DFT results

formula  symmetry  system  method  result
HgZn3S4  Pm  Se substituting for S (site 3 of 4), 1 in 16  DFT (r2SCAN)  unit-cell parameter a 6.431 angstrom; b 3.888 angstrom; cell length c 6.793 angstrom; doped-site bond distance d_avg, averaged over the 4 nearest neighbours 2.462 angstrom; change in cell volume per atom 0.921 %
zincblende beryllium sulfide  No. 216  Bi_Be, 3.7% Bi doping  DFT (r2SCAN)  unit-cell parameter a 4.936 angstrom; doped-site bond distance d_avg, averaged over the 4 nearest neighbours 2.600 angstrom; change in cell volume per atom 3.943 %
InSbSe2  No. 166  -  DFT (r2SCAN)  unit-cell parameter a 4.202 angstrom; cell length c 21.36 angstrom; crystal density 6.017 g/cm³; ⟨d_NN⟩ 2.970 angstrom; shortest interatomic distance 2.929 angstrom
Au2Ag3In2  C2/m  Pd substituting for Ag (next to 5 Ag, 4 Au and 3 In), 1 in 12  DFT (r2SCAN)  unit-cell parameter a 9.749 angstrom; b 4.070 angstrom; cell length c 6.609 angstrom; doped-site bond distance d_avg, averaged over the 12 nearest neighbours 2.948 angstrom; change in cell volume per atom -1.107 %